We ran PBEsol+D3(BJ) on the barium cadmium antimonide Ba₂CdSb₂ in Cmc2₁ and found that its mean electron mass is 0.29 electron masses.

We ran GGA-PBEsol on Pb2WO5 in C2/c and found that its mean electron mass is 0.50 electron masses.

When Tl3ClBr2 in P-3m1 is calculated with PBEsol+SOC (remark: doubtful), the mean electron mass is 0.29 electron masses.

We ran optPBE-vdW on the cesium sodium osmium oxide CsNaOsO₄ in I4̄ and found that its mean electron mass is 3.85 electron masses.

We ran r²SCAN on NaCu2PSe3S in Cm and found that its mean electron mass is 0.22 electron masses.

When VNO₅ in P4/nmm is calculated with vdW-DF2, the mean electron mass is 2.36 electron masses.

We ran mTASK on MgZn₂SSe₂ in Immm and found that its mean electron mass is 0.29 electron masses.

We ran HISS+SOC on Cu₂CdGeS₂Se₂ in C2 and found that its mean electron mass is 0.16 electron masses.